Relaxed structures from a DFT study of Pd on Al's site in GaAlAs2 (P-4m2)

They can include metastable forms and reference structures, such as a clean host or a free molecule. Learned potentials proposed many of the starting structures, and made any amorphous part.

A periodic cell (Al23As48Ga24Pd, charge -2, atomic moments summing to 0.7 μB), relaxed in r2SCAN:
96
Lattice="8.0284 0 -11.3381 4.0142 12.0426 -5.6691 8.0284 4.0142 11.3381" pbc="T T T"
Al 10.067 10.044 -14.168
As 10.046 8.026 -12.756
As 10.058 12.059 -12.768
As 14.094 12.085 -12.843
Ga 12.122 12.059 -11.399
Ga 8.002 3.959 -11.298
Ga 8.045 8.007 -11.32
Ga 12.052 8.007 -11.316
Ga 8.057 12.043 -11.342
As 8.001 1.98 -9.905
As 8.048 6.003 -9.899
As 12.018 5.995 -9.903
As 8.036 10.033 -9.916
As 12.06 10.042 -9.938
As 16.053 14.047 -9.949
Pd 10.036 2.051 -8.541
Al 6.039 6.013 -8.495
Al 10.063 10.046 -8.524
Al 14.054 10.031 -8.507
Al 6.029 10.052 -8.491
Al 10.034 5.993 -8.436
As 6.042 4.005 -7.089
As 10.034 4.005 -7.07
As 6.031 8.031 -7.089
As 14.045 8.023 -7.088
As 10.036 8.057 -7.098
As 6.026 12.045 -7.069
As 10.062 12.043 -7.13
As 14.063 12.046 -7.096
Ga 4.04 4.009 -5.669
Ga 8.079 4.064 -5.674
Ga 11.99 4.052 -5.675
Ga 4.028 8.038 -5.654
Ga 8.041 8.039 -5.656
Ga 12.03 8.031 -5.665
Ga 16.072 12.043 -5.671
Ga 8.072 12.074 -5.671
Ga 12.046 12.053 -5.686
As 8.04 2.019 -4.28
As 8.032 10.047 -4.26
As 4.032 10.051 -4.255
As 12.038 10.051 -4.256
As 4.021 2.005 -4.241
As 4.015 6.017 -4.239
As 8.01 6.048 -4.215
As 12.054 6.047 -4.22
As 16.063 10.036 -4.239
As 12.088 14.047 -4.245
As 16.087 14.053 -4.249
Al 6.051 2.012 -2.852
Al 10.039 2.006 -2.862
Al 10.052 14.042 -2.861
Al 2.015 2.004 -2.813
Al 2.015 5.999 -2.809
Al 6.017 6.02 -2.809
Al 10.032 6.035 -2.831
Al 14.048 6.039 -2.819
Al 10.027 10.049 -2.838
Al 14.04 10.043 -2.84
Al 6.036 10.056 -2.825
Al 14.084 14.055 -2.833
As 14.032 3.998 -1.457
As 2.006 4.001 -1.386
As 6.007 4.004 -1.415
As 10.027 4.012 -1.432
As 6.011 8.027 -1.417
As 10.023 8.04 -1.416
As 14.045 8.051 -1.422
As 10.044 12.048 -1.417
As 14.067 12.046 -1.416
Ga 8.02 4.003 -0.006
Ga 12.04 4.019 -0.018
Ga 16.022 4.063 0.004
Ga 8.013 8.029 0.007
Ga 12.033 8.03 -0.004
Ga 7.993 12.033 -0.036
Ga 12.045 12.038 -0.003
Ga 4.013 3.928 0.067
As 7.999 6.014 1.421
As 12.001 6.02 1.417
As 8.04 10.034 1.433
As 12.053 10.034 1.431
As 12.048 14.047 1.425
As 4.038 1.932 1.47
Al 5.994 6.002 2.841
Al 10.007 6.019 2.828
Al 14.046 6.027 2.785
Al 10.042 10.024 2.844
Al 10.012 14.042 2.808
As 10.052 12.042 4.245
As 6.006 4 4.255
As 10.045 4.019 4.255
As 10.041 8.019 4.261
Ga 8.017 4.013 5.663
Ga 8.024 8.024 5.676
As 8.034 6.017 7.101

A periodic cell (Al23As48Ga24Pd, atomic moments summing to 1.9 μB), relaxed in r2SCAN:
96
Lattice="8.0284 0 -11.3381 4.0142 12.0426 -5.6691 8.0284 4.0142 11.3381" pbc="T T T"
Al 10.037 10.037 -14.17
As 10.035 8.028 -12.759
As 10.039 12.043 -12.757
As 14.05 12.035 -12.753
Ga 8.034 4.015 -11.34
Ga 12.043 8.029 -11.341
Ga 8.029 12.04 -11.339
Ga 12.046 12.045 -11.337
As 8.028 2.008 -9.927
As 8.031 6.019 -9.916
As 12.046 6.019 -9.923
As 8.03 10.033 -9.917
As 12.046 10.031 -9.914
As 16.059 14.049 -9.916
Al 6.033 2.008 -8.498
Pd 10.035 2.006 -8.502
Al 6.025 6.021 -8.504
Al 10.04 6.017 -8.509
Al 10.036 10.031 -8.505
Al 14.051 10.032 -8.5
As 6.026 4.016 -7.09
As 10.033 4.02 -7.084
As 6.02 8.029 -7.093
As 10.034 8.027 -7.087
As 14.05 8.026 -7.086
As 6.02 12.044 -7.098
As 10.035 12.039 -7.092
As 14.052 12.042 -7.092
Ga 4.018 4.014 -5.67
Ga 8.031 4.014 -5.666
Ga 12.038 4.012 -5.672
Ga 4.015 8.029 -5.668
Ga 8.025 8.033 -5.67
Ga 12.04 8.028 -5.668
Ga 4.02 12.041 -5.668
Ga 8.02 12.044 -5.67
Ga 12.043 12.046 -5.673
Ga 16.057 12.041 -5.669
As 12.041 10.039 -4.251
As 4.021 2.006 -4.248
As 8.03 2.008 -4.245
As 4.016 6.021 -4.247
As 8.034 6.03 -4.244
As 12.043 6.023 -4.247
As 4.012 10.036 -4.246
As 8.036 10.037 -4.247
As 16.055 10.034 -4.247
As 12.039 14.048 -4.247
As 16.059 14.05 -4.249
Al 2.01 2.008 -2.84
Al 6.024 2.007 -2.832
Al 10.039 2.007 -2.834
Al 2.007 6.022 -2.837
Al 6.023 6.024 -2.837
Al 10.039 6.024 -2.83
Al 14.05 6.021 -2.832
Al 6.025 10.04 -2.843
Al 10.038 10.037 -2.832
Al 14.047 10.038 -2.837
Al 14.051 14.049 -2.837
As 2.009 4.015 -1.426
As 6.024 4.017 -1.422
As 10.036 4.015 -1.421
As 14.05 4.013 -1.422
As 6.023 8.031 -1.422
As 10.032 8.03 -1.417
As 14.047 8.03 -1.424
As 10.034 12.042 -1.418
As 14.048 12.043 -1.423
Ga 4.01 4.008 0
Ga 8.029 4.012 0.001
Ga 12.044 4.016 0
Ga 8.025 8.024 0.004
Ga 12.042 8.027 0.001
Ga 8.024 12.044 0
Ga 12.041 12.039 0
Ga 16.055 12.04 0
As 4.018 2.003 1.415
As 8.028 6.017 1.425
As 12.049 6.02 1.423
As 8.029 10.031 1.426
As 12.043 10.033 1.423
As 12.041 14.049 1.42
Al 6.014 2.008 2.842
Al 6.019 6.021 2.836
Al 10.039 6.022 2.835
Al 10.038 10.036 2.837
Al 10.036 14.048 2.834
Al 14.049 14.049 2.831
As 10.037 4.014 4.244
As 10.038 8.028 4.248
As 10.037 12.043 4.249
As 6.021 4.017 4.25
Ga 8.03 4.015 5.668
Ga 8.029 8.027 5.67
As 8.027 6.02 7.092

A periodic cell (Al23As48Ga24Pd, charge +2, atomic moments summing to 0.6 μB), relaxed in r2SCAN:
96
Lattice="8.0284 0 -11.3381 4.0142 12.0426 -5.6691 8.0284 4.0142 11.3381" pbc="T T T"
As 10.028 8.03 -12.769
As 10.026 12.033 -12.761
As 14.04 12.053 -12.764
Ga 12.034 8.031 -11.36
Ga 8.046 4.043 -11.349
Ga 12.014 12.053 -11.333
As 8.052 2.016 -9.905
As 8.013 6.033 -9.928
As 12.052 6.022 -9.931
As 8.02 10.036 -9.925
As 12.042 10.029 -9.924
As 16.058 14.05 -9.91
Al 6.021 2.012 -8.461
Pd 10.045 2.007 -8.506
Al 10.033 6.023 -8.549
Al 10.023 10.025 -8.521
Al 14.045 10.035 -8.51
Al 14.049 14.047 -8.496
As 6.004 4.031 -7.089
As 10.003 4.006 -7.099
As 6.012 8.031 -7.097
As 10.035 8.014 -7.095
As 14.047 8.024 -7.102
As 6.02 12.041 -7.111
As 10.043 12.036 -7.092
As 14.049 12.037 -7.097
Ga 7.989 4.003 -5.66
Ga 12.06 3.985 -5.683
Ga 8.02 8.019 -5.692
Ga 12.045 8.022 -5.684
Ga 4.044 12.021 -5.672
Ga 8.018 12.006 -5.697
Ga 12.051 12.032 -5.671
Ga 16.05 12.039 -5.672
As 4.006 2.007 -4.258
As 4.008 6.021 -4.255
As 8.032 6.026 -4.253
As 12.031 6.009 -4.269
As 4.003 10.03 -4.253
As 8.039 10.024 -4.26
As 12.049 10.021 -4.253
As 16.054 10.03 -4.258
As 12.022 14.043 -4.264
As 16.043 14.045 -4.257
As 8.027 2.007 -4.241
Al 6.023 10.031 -2.875
Al 18.057 10.047 -2.85
Al 6.006 2.002 -2.841
Al 6.009 6.024 -2.85
Al 10.037 6.014 -2.837
Al 14.052 6.012 -2.849
Al 10.045 10.02 -2.843
Al 14.059 10.033 -2.839
Al 10.029 14.039 -2.817
Al 14.037 14.048 -2.841
Al 18.049 14.049 -2.844
As 2.004 4.016 -1.441
As 6.027 4.014 -1.429
As 10.039 4.013 -1.424
As 14.052 4.026 -1.412
As 6.024 8.04 -1.427
As 10.04 8.02 -1.427
As 14.047 8.013 -1.424
As 10.04 12.028 -1.43
As 14.042 12.04 -1.433
Ga 3.999 4.034 -0.022
Ga 8.028 4.014 -0.005
Ga 12.043 4.013 0.005
Ga 8.032 8.021 -0.011
Ga 12.043 8.027 -0.001
Ga 12.052 12.039 0
Ga 8.058 12.057 0.002
Ga 16.048 12.057 -0.018
As 3.991 1.996 1.395
As 8.04 6.017 1.412
As 12.063 6.021 1.414
As 8.014 10.028 1.403
As 12.034 10.033 1.413
As 12.037 14.052 1.405
Al 6.029 6.026 2.821
Al 10.047 6.026 2.835
Al 10.03 10.046 2.823
Al 14.037 10.043 2.826
Al 14.04 14.041 2.819
Al 10.054 14.051 2.843
As 6.019 4.016 4.229
As 10.03 4.012 4.232
As 10.024 8.036 4.234
As 10.026 12.043 4.244
Ga 8.03 4.018 5.66
Ga 12.025 4.015 5.667
Ga 8.021 8.03 5.659
Ga 12.018 8.032 5.666
Ga 12.033 12.035 5.657
As 8.02 6.02 7.074
Al 10.026 6.022 8.485

A periodic cell (Al11As24Ga12Pd, charge +1), relaxed in r2SCAN:
48
Lattice="-4.0142 -8.0284 -5.6691 4.0142 -8.0284 5.6691 -8.0284 4.0142 5.6691" pbc="T T T"
Al -5.961 -6.013 -2.851
Pd -2.154 -6.024 -2.817
As -2.047 -11.987 -1.465
As -5.996 -8.004 -1.422
As -6.022 -4.007 -1.405
As -1.92 -7.958 -1.336
As -1.932 -4.084 -1.334
Ga -8.011 -8.018 -0.007
Ga -3.998 -8.006 0.018
Ga -8.083 -4.025 -0.023
Ga -4.014 -4.03 0.024
Ga 0.042 -8.034 0.086
Ga 0.046 -4.008 0.08
As 0.026 -14.03 1.265
As 0.003 -10.087 1.438
As -3.994 -10.038 1.413
As -8.039 -6.003 1.413
As -4.073 -2 1.44
As -0.029 -1.948 1.435
As -4.016 -6.019 1.454
As 0.013 -6.023 1.483
As -8.17 -2.004 1.451
Al -6.018 -10.019 2.806
Al -2.004 -10.038 2.846
Al -6.038 -5.991 2.832
Al -10.042 -5.926 2.808
Al -2.015 -6.017 2.87
Al -6.114 -2.008 2.884
Al -2.038 -1.992 2.85
As -6.037 -12.043 4.196
As 1.969 -8.077 4.217
As -6.043 -8.014 4.209
As -2.037 -8.045 4.269
As -6.033 -4.015 4.277
As -2.017 -4.002 4.254
As -6.017 0.015 4.268
Ga -8.071 -7.991 5.581
Ga -4.076 -8.012 5.655
Ga -0.016 -8.04 5.668
Ga -4.016 -4.003 5.67
Ga -0.004 -4.005 5.659
As -4.005 -6.025 7.083
As 0.035 -6.022 7.071
As -4.013 -1.998 7.083
Al -6.003 -6.112 8.482
Al -1.981 -6.039 8.48
Al -6.006 -2.002 8.506
Ga -4.047 -4.033 11.255

A periodic cell (Al11As24Ga12Pd, charge -1, atomic moments summing to 1.3 μB), relaxed in r2SCAN:
48
Lattice="-4.0142 -8.0284 -5.6691 4.0142 -8.0284 5.6691 -8.0284 4.0142 5.6691" pbc="T T T"
Al -6.084 -6.017 -2.862
As -1.993 -7.972 -1.459
As -2.021 -12.03 -1.439
As -6.022 -8.014 -1.43
As -1.992 -4.068 -1.447
As -6.02 -4.02 -1.427
Ga -0.033 -16.02 0.025
Ga -0.039 -12.071 0.023
Ga -8.02 -8.032 0.008
Ga -3.984 -8.021 -0.031
Ga -0.023 -8.032 -0.021
Ga -8.004 -3.988 0.035
Ga -3.98 -4.009 -0.026
As -0.093 -14.046 1.444
As -4.023 -10.031 1.422
As -0.015 -10.043 1.415
As -8.006 -6.025 1.433
As -4.013 -6.02 1.412
As -0.001 -6.018 1.409
As -3.955 -2.002 1.416
As 0.027 -1.99 1.417
As -7.946 -2.017 1.478
Pd -10.052 -2 2.72
Al 1.978 -10.067 2.845
Al -2.013 -10.039 2.837
Al -10.02 -5.986 2.835
Al -2.003 -6.019 2.826
Al 1.996 -6.018 2.825
Al -5.952 -2.014 2.828
Al -1.965 -1.99 2.833
Al -6.019 -10.04 2.858
Al -6.002 -6.042 2.857
As -2.013 -8.025 4.238
As 1.99 -8.031 4.234
As -2.007 -4.01 4.24
As -6.027 -12.038 4.285
As -6.029 -8.045 4.284
As -6.014 -4.022 4.25
As -6.009 -0.009 4.251
Ga -8.041 0.009 5.649
Ga -4.004 -8.076 5.71
Ga -0.007 -8.025 5.668
Ga -4.016 -4.03 5.677
Ga -0.004 -4.01 5.669
As -4.041 -6.036 7.104
As -0.071 -6.018 7.092
As -4.01 -2.017 7.101
Al -2.05 -6.018 8.531

A periodic cell (Al11As24Ga12Pd, charge +2, net moment 1 μB), relaxed in HSE06:
48
Lattice="-4.0142 -8.0284 -5.6691 4.0142 -8.0284 5.6691 -8.0284 4.0142 5.6691" pbc="T T T"
Al -6.081 -6.024 -2.798
As -6.03 -8.053 -1.452
As -1.998 -8.068 -1.47
As -2.019 -4.026 -1.458
As -1.999 -12.059 -1.407
As -6.061 -3.992 -1.41
Ga -4.039 -8.022 -0.036
Ga -8.072 -4.052 0.02
Ga -4.049 -4.057 -0.024
As -4.007 -10.042 1.385
As -0.032 -10.037 1.411
As -7.999 -6.058 1.41
As -4.006 -6.044 1.406
As -0.011 -6.045 1.422
As -3.994 -2.028 1.387
As -0.02 -2.033 1.383
As -0.018 -14.05 1.489
As -8.011 -2.024 1.491
Al -10.028 -6.08 2.742
Al -6.013 -10.034 2.81
Al -2.035 -10.024 2.83
Al -6.005 -6.043 2.832
Al -2.016 -6.039 2.837
Pd -10.033 -2.023 2.833
Al -2.004 -2.038 2.819
Al -5.964 -2.044 2.861
As -6.016 -12.032 4.238
As -6.014 -8.053 4.247
As -5.993 -4.049 4.246
As -2.003 -4.031 4.229
As -5.996 -0.015 4.231
As -2.026 -8.046 4.266
As 2.005 -8.035 4.278
Ga -8.004 -4.004 5.629
Ga -8.001 -0.059 5.622
Ga -8.002 -8.012 5.66
Ga -4.04 -8.017 5.685
Ga -0.015 -8.036 5.669
Ga -3.989 -4.025 5.663
Ga -0.008 -4.023 5.652
Ga -4.001 -0.038 5.658
Ga -8 3.988 5.66
As -3.994 -6.026 7.097
As -0.01 -6.025 7.076
As -4.01 -2.027 7.085
Al -6.023 -5.994 8.433
Al -1.996 -6.028 8.511
Al -6.015 -2.022 8.474

A periodic cell (Al11As24Ga12Pd, charge +1), relaxed in HSE06:
48
Lattice="-4.0142 -8.0284 -5.6691 4.0142 -8.0284 5.6691 -8.0284 4.0142 5.6691" pbc="T T T"
Ga -4.01 -8.013 -5.642
Al -6.193 -6.026 -2.808
As -6.037 -8.053 -1.451
As -2 -7.969 -1.531
As -2.02 -4.12 -1.529
As -2.006 -12.042 -1.418
As -6.068 -4.001 -1.415
Ga -4.016 -8.012 -0.062
Ga -4.021 -4.074 -0.064
Ga -0.005 -12.068 0.029
Ga -8.039 -4.006 0.073
As -4.017 -10.03 1.383
As -0.052 -10.03 1.385
As -7.982 -6.051 1.428
As -4.016 -6.045 1.402
As -0.01 -6.042 1.413
As -3.907 -2.044 1.354
As 0.01 -2.039 1.358
As -0.154 -14.054 1.558
As -7.87 -2.022 1.576
Pd -10.035 -2.022 2.618
Al -6.004 -10.035 2.844
Al -2.038 -10.029 2.828
Al -10.02 -6.04 2.751
Al -2.017 -6.041 2.826
Al -1.957 -2.036 2.812
Al -5.994 -6.058 2.864
Al -5.832 -2.045 2.851
As -2.009 -4.033 4.227
As -5.983 -0.023 4.239
As -6.01 -12.025 4.289
As -6.013 -8.062 4.297
As -2.032 -8.044 4.26
As 2.002 -8.048 4.264
As -5.978 -4.043 4.252
Ga -8.026 -3.989 5.599
Ga -8.026 -0.067 5.588
Ga -4.014 -8.062 5.736
Ga -0.016 -8.039 5.661
Ga -3.988 -4.028 5.684
Ga -0.016 -4.017 5.651
Ga -3.994 -0.033 5.681
As -4.019 -6.032 7.111
As -0.098 -6.023 7.069
As -4.003 -2.026 7.109
Al -6.056 -6.027 8.435
Al -2.04 -6.016 8.546
Al -6.024 -2.021 8.483

A periodic cell (Al11As24Ga12Pd, net moment 3 μB), relaxed in HSE06:
48
Lattice="-4.0142 -8.0284 -5.6691 4.0142 -8.0284 5.6691 -8.0284 4.0142 5.6691" pbc="T T T"
Al -6.008 -6.02 -2.827
Pd -2 -6.014 -2.811
As -2.007 -12.047 -1.42
As -2.014 -8.053 -1.411
As -6.022 -8.025 -1.42
As -6.021 -4.009 -1.418
As -2.011 -3.986 -1.403
Ga -4.015 -8.034 0.007
Ga -0.01 -8.036 -0.005
Ga -12.035 -4.014 -0.003
Ga -8.037 -4.016 -0.001
Ga -4.014 -4.005 0.006
Ga -0.004 -4.008 0.001
As 0.017 -14.052 1.423
As -4.014 -10.046 1.426
As 0 -10.047 1.427
As -8.031 -6.023 1.415
As -4.014 -6.02 1.42
As -0.001 -6.023 1.417
As -8.037 -2.004 1.411
As -4.023 -1.994 1.432
As -0.007 -1.995 1.427
Al -6.023 -10.035 2.834
Al -2.006 -10.037 2.838
Al -10.035 -6.024 2.824
Al -6.024 -6.016 2.829
Al -2.005 -6.014 2.83
Al -6.039 -2.007 2.846
Al -2.011 -2 2.842
As -6.024 -12.045 4.237
As -6.022 -8.024 4.235
As -2.003 -8.025 4.238
As -6.026 -4.018 4.247
As -2.008 -4.011 4.243
As -6.028 0.006 4.246
As 2.007 -8.025 4.251
Ga -8.018 -8.03 5.668
Ga -4.016 -8.027 5.658
Ga -0.001 -8.028 5.67
Ga -4.015 -4.012 5.667
Ga -0.001 -4.015 5.667
Ga -4.018 -0.001 5.663
As -4.009 -6.022 7.082
As 0.008 -6.022 7.087
As -4.014 -2.007 7.088
Al -6.015 -6.018 8.493
Al -2.003 -6.023 8.499
Al -6.024 -2.007 8.492

A periodic cell (Al11As24Ga12Pd, charge -2, net moment 1 μB), relaxed in HSE06:
48
Lattice="-4.0142 -8.0284 -5.6691 4.0142 -8.0284 5.6691 -8.0284 4.0142 5.6691" pbc="T T T"
Al -5.996 -6.038 -2.901
Al -1.998 -9.927 -2.79
As -2.033 -12.008 -1.465
As -5.977 -4.053 -1.453
As -6.007 -8.009 -1.406
As -1.993 -7.929 -1.378
As -2.006 -4.108 -1.362
Ga -0.05 -12.108 -0.001
Ga -0.031 -8.06 0.026
Ga -8.037 -8.011 -0.001
Ga -3.972 -8.038 0.018
Ga -7.968 -3.978 -0.011
Ga -3.981 -3.982 0.019
Ga -0.035 -3.974 0.029
As -0.014 -14.068 1.397
As 0.014 -10.091 1.42
As -8.03 -6.002 1.429
As -4.025 -6.013 1.436
As 0.016 -6.016 1.419
As -8.006 -2.031 1.409
As 0.033 -1.956 1.442
As -4.029 -10.057 1.452
As -3.99 -1.978 1.463
Al -1.987 -10.062 2.833
Al -1.995 -6.008 2.819
Al 1.995 -6.025 2.844
Pd -10.039 -1.996 2.802
Al -6.042 -1.997 2.801
Al -1.973 -1.979 2.848
Al 1.987 -10.153 2.877
Al -6.034 -10.055 2.862
Al -6.026 -6.032 2.856
As 1.991 -8.074 4.201
As -1.991 -8.021 4.207
As -6.043 -4.007 4.247
As -2.018 -4.007 4.25
As -6.018 -12.064 4.264
As -6.03 -8.042 4.264
As -6.048 -0.004 4.257
Ga -3.98 -8.099 5.671
Ga 0.005 -8.033 5.662
Ga 3.978 -7.989 5.661
Ga -4.041 -4.038 5.679
Ga -0.002 -4.019 5.673
As -4.047 -6.064 7.091
As -0.038 -6.03 7.097
As -4.021 -2.01 7.091
Al -2.043 -6.029 8.509

A periodic cell (Al11As24Ga12Pd, charge -3), relaxed in HSE06:
48
Lattice="-4.0142 -8.0284 -5.6691 4.0142 -8.0284 5.6691 -8.0284 4.0142 5.6691" pbc="T T T"
Al -5.95 -6.036 -2.905
Al -1.988 -9.97 -2.746
As -2.02 -12.045 -1.45
As -5.986 -8.005 -1.395
As -1.99 -7.984 -1.411
As -5.957 -4.059 -1.441
As -1.965 -4.06 -1.416
Ga -0.04 -16.004 0.018
Ga -4.003 -12.052 0.014
Ga -0.035 -12.129 0.029
Ga -3.928 -8.065 0.01
Ga -0.055 -8.084 0.006
Ga -8.022 -7.993 0.002
Ga -7.95 -3.95 0.019
Ga -3.917 -3.969 -0.015
Ga -0.049 -3.942 0.024
As 0.06 -14.075 1.429
As 0.035 -10.095 1.435
As -8.023 -5.993 1.445
As -4.001 -6.011 1.413
As 0.022 -6.016 1.386
As -8.031 -2.003 1.436
As -4.021 -10.067 1.475
As -3.982 -1.982 1.474
As 0.058 -1.948 1.465
Al -1.966 -10.071 2.843
Al -6 -6.027 2.846
Al -1.976 -6.005 2.804
Al 1.994 -6.019 2.827
Pd -10.01 -2.01 2.824
Al -6.047 -1.981 2.799
Al -1.957 -1.967 2.85
Al -6.023 -10.059 2.885
Al 1.994 -10.107 2.911
As -1.971 -8.012 4.202
As 1.993 -8.033 4.202
As -6.038 -4.001 4.244
As -2.006 -4.004 4.248
As -6.011 -12.065 4.289
As -6.015 -8.032 4.272
As -6.041 0.008 4.266
Ga -3.958 -8.094 5.684
Ga 0.017 -8.034 5.671
Ga -4.032 -4.034 5.677
As -4.042 -6.048 7.102
As -0.018 -6.031 7.109
As -4.002 -2.002 7.091
Al -2.031 -6.019 8.516

A periodic cell (Al11As24Ga12Pd, charge +3), relaxed in HSE06:
48
Lattice="-4.0142 -8.0284 -5.6691 4.0142 -8.0284 5.6691 -8.0284 4.0142 5.6691" pbc="T T T"
Al -6.012 -6.004 -2.761
Pd -1.992 -6.015 -2.725
As -1.996 -12.053 -1.377
As -2.026 -8.1 -1.439
As -6.038 -8.034 -1.436
As -6.062 -3.966 -1.389
As -2.047 -3.952 -1.423
Ga -4.068 -8.013 -0.004
Ga -8.104 -4.065 -0.01
Ga -4.075 -4.027 0.018
As -4.006 -10.031 1.403
As -0.025 -10.016 1.44
As -8.028 -6.043 1.405
As -4.009 -6.027 1.419
As -0.017 -6.029 1.441
As -8.136 -1.998 1.437
As -4.066 -1.996 1.423
As -0.055 -2.016 1.409
As 0.105 -14.033 1.479
Al -10.049 -6.094 2.748
Al -6.026 -10.013 2.799
Al -2.037 -10.003 2.845
Al -6.026 -6.009 2.814
Al -2.05 -2.023 2.84
Al -2.022 -6.016 2.852
Al -6.064 -2.022 2.892
As -6.027 -12.024 4.207
As -6.02 -8.02 4.219
As -2.007 -4.015 4.245
As -6.021 0.014 4.239
As -2.026 -8.026 4.278
As 2.007 -8.001 4.307
As -6.016 -4.035 4.255
Ga -8.011 -3.987 5.65
Ga -8.007 -0.042 5.648
Ga -7.974 -7.96 5.654
Ga -4.06 -7.96 5.652
Ga -0.018 -8.019 5.683
Ga -3.999 -3.999 5.661
Ga -0.009 -4.006 5.666
Ga -4.02 -0.027 5.657
Ga -7.979 3.972 5.651
As -3.986 -6 7.094
As 0.05 -6.009 7.086
As -4.023 -2.009 7.087
Al -6.006 -5.945 8.443
Al -1.971 -6.022 8.49
Al -6.014 -2.002 8.484

A periodic cell (Al11As24Ga12Pd, charge -1), relaxed in HSE06:
48
Lattice="-4.0142 -8.0284 -5.6691 4.0142 -8.0284 5.6691 -8.0284 4.0142 5.6691" pbc="T T T"
Al -5.967 -6.02 -2.914
As -2.046 -11.964 -1.491
As -5.975 -4.04 -1.477
As -5.996 -7.995 -1.425
As -1.884 -7.891 -1.362
As -2.105 -4.121 -1.3
Ga -0.065 -12.045 -0.054
Ga -7.969 -4.044 -0.073
Ga -4.013 -12.026 -0.006
Ga -3.951 -7.978 -0.015
Ga -0.053 -4.002 0.022
Ga 0.051 -8.041 0.073
Ga -4.065 -3.955 0.081
As 0.025 -13.983 1.367
As 0.004 -10.08 1.426
As -4.007 -10.015 1.409
As -8.02 -6.024 1.403
As -8.042 -2.142 1.395
As 0.01 -1.949 1.414
As -4.027 -6.003 1.451
As 0.016 -6.01 1.458
As -4.022 -1.943 1.483
Al -6.019 -10.044 2.826
Al -1.998 -10.036 2.832
Al -2.008 -6.014 2.847
Al 2.014 -6.017 2.85
Al -10.019 -5.878 2.818
Pd -10.029 -1.972 2.834
Al -6.077 -2.019 2.818
Al -1.984 -1.976 2.849
Al 1.988 -10.171 2.861
Al -6.033 -6.034 2.852
As -6.013 -12.062 4.223
As 2.013 -8.081 4.22
As -6.039 -8.046 4.244
As -2.023 -8.029 4.246
As -6.02 -4.019 4.253
As -2.015 -4.003 4.252
As -6.065 -0.013 4.25
Ga -4.023 -0.007 5.648
Ga -8.022 -11.974 5.656
Ga -4.034 -8.137 5.69
Ga 0.004 -8.019 5.657
Ga -4.025 -4.054 5.684
As -4.042 -6.093 7.091
As -0.013 -6.013 7.084
As -4.018 -2.021 7.081
Al -2.028 -6.042 8.494

A periodic cell (Al11As24Ga12Pd, charge +1, net moment 2 μB), relaxed in HSE06:
48
Lattice="-4.0142 -8.0284 -5.6691 4.0142 -8.0284 5.6691 -8.0284 4.0142 5.6691" pbc="T T T"
Al -6.014 -6.022 -2.828
Pd -2.001 -6.015 -2.816
As -2.007 -12.026 -1.417
As -6.026 -8.024 -1.421
As -2.013 -8.004 -1.38
As -6.023 -4.006 -1.423
As -2.021 -4.036 -1.371
Ga -4.038 -8.016 0.019
Ga -8.039 -4.024 -0.021
Ga -4.042 -4.021 0.021
As 0.016 -14.048 1.423
As -4.009 -10.044 1.416
As -0.006 -10.047 1.42
As -8.027 -6.016 1.412
As -4.024 -6.019 1.445
As 0 -6.019 1.446
As -8.041 -2.009 1.416
As -4.022 -1.996 1.429
As -0.018 -1.992 1.421
Al -6.02 -10.03 2.82
Al -2.008 -10.032 2.833
Al -10.035 -5.995 2.797
Al -6.035 -6.013 2.842
Al -2.012 -6.013 2.845
Al -6.035 -2.011 2.846
Al -2.017 -2.004 2.844
As -6.019 -12.042 4.226
As -6.019 -8.031 4.234
As -2.002 -8.032 4.244
As -2.011 -4.01 4.248
As -6.021 0.006 4.244
As 2.009 -8.043 4.254
As -6.024 -4.014 4.254
Ga -8.013 -8.016 5.649
Ga -4.018 -8.023 5.645
Ga 0 -8.032 5.667
Ga -8.014 -3.999 5.679
Ga -4.014 -4.014 5.668
Ga -0.003 -4.012 5.662
Ga -8.01 -0.013 5.674
Ga -4.018 -0.004 5.663
As -4.002 -6.032 7.083
As 0.013 -6.022 7.08
As -4.013 -2.009 7.086
Al -6.013 -6.048 8.467
Al -1.996 -6.028 8.492
Al -6.012 -2.004 8.491
Ga -3.997 -4.025 11.314

A periodic cell (Al11As24Ga12Pd, net moment 1 μB), relaxed in HSE06:
48
Lattice="-4.0142 -8.0284 -5.6691 4.0142 -8.0284 5.6691 -8.0284 4.0142 5.6691" pbc="T T T"
Al -5.981 -6.012 -2.884
Pd -2.122 -6.051 -2.83
As -2.046 -11.97 -1.482
As -5.996 -8.001 -1.432
As -6.013 -4.024 -1.431
As -1.909 -7.932 -1.32
As -1.984 -4.125 -1.339
Ga -4.013 -12.036 -0.006
Ga -8.014 -8.025 -0.012
Ga -3.987 -8.002 0.009
Ga -8.03 -4.009 -0.015
Ga -4.023 -4.014 0.025
Ga 0.025 -4.012 0.043
As -0.012 -14.003 1.314
As 0.002 -10.087 1.43
As -4.003 -10.034 1.415
As -8.022 -6.011 1.412
As -4.019 -6.014 1.448
As -4.027 -1.991 1.44
As -0.007 -1.953 1.417
As 0.02 -6.016 1.47
As -8.094 -2.034 1.453
Al -6.016 -10.036 2.824
Al -2.002 -10.041 2.841
Al -6.027 -6.015 2.846
Al -10.029 -5.898 2.807
Al -6.065 -2.014 2.84
Al -2.006 -1.988 2.843
Al -2.008 -6.016 2.854
As -6.02 -12.051 4.223
As 1.995 -8.091 4.214
As -6.034 -8.032 4.229
As -2.021 -8.035 4.249
As -2.008 -4.003 4.248
As -6.021 0 4.25
As -6.017 -4.014 4.261
Ga -8.078 -8.011 5.593
Ga -4.041 -8.068 5.671
Ga -0.003 -8.034 5.66
Ga -4.011 -4.022 5.675
Ga -7.966 -4.023 5.751
As -4.016 -6.052 7.082
As 0.002 -6.024 7.08
As -4.011 -2.006 7.086
Al -6.016 -6.142 8.489
Al -2.006 -6.033 8.491
Al -6.006 -2.005 8.516
Ga -4.028 -3.99 11.291
